DFT results

## CaScCu2Ga2 in P-3m1
SevenNet-0 (machine-learned potential) results
shear modulus (Hill average): 21.26 GPa
Young's modulus (Hill average): 56.78 GPa
elastic constant C11: 114.3 GPa
elastic constant C12: 64.66 GPa
elastic constant C13: 33.55 GPa
elastic constant C33: 64.02 GPa